DFT results

Cu11Ni [P-6m2]; r2SCAN (remark: doubtful); electronic density of states near the Fermi level (within about 0.4 eV): 0.405 states/eV per atom
Mo1 N6 Ta5 [P-6m2]; PBE; electronic density of states near the Fermi level (within about 0.4 eV): 0.179 states/eV per atom